Calculated properties

- monoclinic ordered CsAuTe0.5Se2.5 (No. 5): DFT-r2SCAN formation energy from the elements -0.58 eV/atom
- monoclinic Zr4Nb3VW4 (No. 10): PET-OMAD-S (machine-learned potential) formation energy from the elements -0.04 eV/atom
- rhombohedral Ba3Mg3SbAs2H3 (No. 146): DFT-r2SCAN formation energy from the elements -0.97 eV/atom
- trigonal GaSi5 (No. 164): vdW-DF3-opt2 formation energy from the elements 0.48 eV/atom
- monoclinic Sr2HfPtO6 (No. 12): MS0 formation energy from the elements -2.66 eV/atom
- TiV3C4 (Pmm2): optB86b-vdW (remark: doubtful: it includes the strain energy of another functional's geometry) formation energy from the elements -0.01 eV/atom
- Sn2TiTe6 (P-3m1): optB88-vdW (remark: doubtful: it includes the strain energy of another functional's geometry) formation energy from the elements -0.27 eV/atom
- hexagonal WTiRh6 (No. 187): vdW-DF2 (remark: doubtful: it includes the strain energy of another functional's geometry) formation energy from the elements -0.32 eV/atom
- orthorhombic Ca2NiPdIn4 (No. 38): DFT (LDA) (remark: doubtful: it includes the strain energy of another functional's geometry) formation energy from the elements -0.54 eV/atom
- monoclinic NaAgO2 (No. 12): PBEsol+D3 formation energy from the elements -0.79 eV/atom
- trigonal MnNi3Ga2 (No. 164): DFT-HSE06 (remark: doubtful) formation energy from the elements -0.43 eV/atom
- NbPtGa (F-43m): SCAN formation energy from the elements -0.94 eV/atom
- Ca2IrZnC (P4/mmm): vdW-DF-cx formation energy from the elements -0.27 eV/atom
- monoclinic ordered Sr2MgSb1.5As0.5 (No. 8): WC formation energy from the elements -1.06 eV/atom
- monoclinic In2SSeTe (No. 11): r2SCAN+D3(BJ) formation energy from the elements -0.60 eV/atom
- rhombohedral Sr3Ca3SnS8 (No. 166): DFT-r2SCAN formation energy from the elements -2.07 eV/atom
- tetragonal Ni5GeAs (No. 123): LAK formation energy from the elements -0.17 eV/atom
- Ga3AlP2Sb2 (Cmm2): DFT-PBEsol formation energy from the elements -0.21 eV/atom
- BeHg3S4 (P-43m): DFT-r2SCAN formation energy from the elements -0.44 eV/atom
- trigonal ordered SnS0.5Se0.5Te (No. 156): DFT-HSE06 (remark: doubtful: it includes the strain energy of another functional's geometry) formation energy from the elements -0.13 eV/atom
- hexagonal HfSc2B6 (No. 191): DFT-HSE06 formation energy from the elements -0.98 eV/atom
- rhombohedral ordered In0.25Ga0.75P (No. 160): PBEsol+D3(BJ) (remark: doubtful: it includes the strain energy of another functional's geometry) formation energy from the elements -0.28 eV/atom
- HfZrZnN (C2/m): DFT-r2SCAN formation energy from the elements -1.08 eV/atom
- trigonal In6PAs4Sb (No. 156): DFT-r2SCAN formation energy from the elements -0.33 eV/atom